formula & symmetry & case & method & remark & result \\
\hline
hexagonal Ti2TaC & P63/mmc & - & DFT (PBEsol) & - & mean atomic volume 13.9 Å^3/atom \\
MgRh2PdB & P4/mmm & - & hybrid DFT (HSE06) & without LO-TO splitting & highest phonon wavenumber at q = 0 (without LO–TO splitting) 537 1/cm \\
Mg3HgO4 & Cmmm & - & DFT (PBEsol) & doubtful & low-frequency dielectric constant 20.4 \\
rhombohedral SnGaAlI6 & R3 & - & DFT-LDA & - & computed smallest valence-to-conduction band gap at the same k-point 1.991 eV \\
cubic CaSrCs2Br6 & Fm-3m & - & DFT (r2SCAN) & - & effective mass of electrons 0.36 mₑ \\
monoclinic InCdCsBr2Cl4 & C2 & - & DFT (r2SCAN) & - & frequency of the lowest Γ-point optical mode (negative values denote imaginary frequencies) 36.99 1/cm; orientationally averaged electronic relative permittivity εr,∞ 2.727; directionally averaged long-wavelength refractive index 1.651 \\
AgCuAl2O4 & P-6m2 & -1.2% biaxial strain in the (0001) plane & LDA+U & without LO-TO splitting & highest phonon wavenumber at q = 0 (without LO–TO splitting) 847 1/cm \\
monoclinic TaSn3Se6Te2 & P2/m & - & r²SCAN+rVV10 & - & average distance from the Sn site to its 6 nearest neighbors 2.758 Å \\
tetragonal Al3CuFe2 & P4/mmm & +0.75% uniaxial strain along [110] & PET-OMat-S (machine-learned potential) & - & ΔE vs. the undeformed cell 0.484 meV atom⁻¹; σ_uniaxial (tensile > 0) 1.734 GPa \\
rhombohedral InFeF6 & R-3 & - & DFT (r2SCAN) & not the ground state & total magnetic moment per atom 0.62 μB/atom \\
orthorhombic Sn3SiGe4 & Amm2 & - & DFT (PBEsol) & - & frequency of the lowest Γ-point optical mode (negative values denote imaginary frequencies) 38.52 1/cm \\
rhombohedral ZnAuPdLa & R3m & - & DFT (r2SCAN) & - & ρ 9.838 g/cm³; nearest-neighbor distance averaged over all atoms 2.777 Å; lattice parameter along the a axis 4.466 Å; cell parameter along the c axis 14.88 Å; average distance from the Au site to its 10 nearest neighbors 2.943 Å \\
Hg3S2Se & C2/c & - & rev-vdW-DF2 & - & computed VBM–CBM gap 0.92 eV \\
monoclinic AgAsO2 & P21/m & - & DFT (r2SCAN) & doubtful: it relaxed to a cell whose proportions differ from the given one's by over 8% & mean atomic volume 14.8 Å^3/atom \\
LuTaP2 & P63/mmc & - & DFT (r2SCAN) & - & mean atomic volume 17.9 Å^3/atom \\
wurtzite ZnO & P63mc & -2% biaxial strain in the (10-10) plane & DFT-LDA & - & frequency of the lowest Γ-point optical mode (negative values denote imaginary frequencies) 81.24 1/cm \\